Simulation summary

## LuAlO3 perovskite
DFT (r2SCAN) results
elastic shear modulus: 128 GPa
modulus of elasticity in tension: 323 GPa

## tetragonal Fe9ZnGe2 (I4/mmm), (1 1 4) surface
DFT (r2SCAN) results
surface energy γ: 1.9 J/m²

## orthorhombic W3B2 (Cmmm), spin-orbit: if heavy
Eliashberg theory (on r2SCAN's linear response, with PBEsol's spin-orbit correction) results
r2SCAN superconducting transition temperature from isotropic Eliashberg theory including any spin-orbit correction: 4.2 K
anisotropic Eliashberg T_c (r2SCAN, with any spin-orbit correction): 4.2 K
total EPC strength: 0.64
ω_log: 20.2 meV
electronic heat capacity coefficient calculated with r2SCAN, after any correction for spin-orbit interaction: 7.45 mJ/(mol K²)
clean-limit London penetration depth (r2SCAN, with any spin-orbit correction): 38 nm

## monoclinic Cs2NdP5O15 (Cc), (0 1 0) surface
DFT (r2SCAN) results
surface energy γ: 0.7 J/m²

## Zn2TeS (Cm)
hybrid DFT (HSE06) results
calculated smallest valence-to-conduction band separation at the same k-point: 2.11 eV

## CdSc2S4 thiospinel, carriers: electrons
PBEsol, with HSE06's band energies results
mobility of electrons along the most favourable axis, calculated with full matrix elements: 180 cm²/(V s)
weighted electron mobility μ(m*_DOS/m_e)^(3/2): 31 cm²/(V s)
electron transport relaxation time τ_e: 34 fs
thermopower magnitude at an electron density of 10¹⁸ cm⁻³ from the same model: 290 μV K⁻¹
acoustic-mode share of the resistance to electron transport, to the nearest 5 percent: 0.00 %
HSE06 electron DOS effective mass: 0.30 m_e

## wurtzite MgSe (P63mc)
r2SCAN, harmonic results
highest phonon frequency calculated with r²SCAN: 343 cm⁻¹
minimum r2SCAN phonon frequency at cell-doubling zone-boundary points (negative if imaginary): 46 cm⁻¹
first phonon bandgap edge ratio f_upper/f_lower from r2SCAN (1 when no gap exists): 1.533

## orthorhombic perovskite LaInO3
r2SCAN+rVV10 results
formation energy: -2.9 eV per atom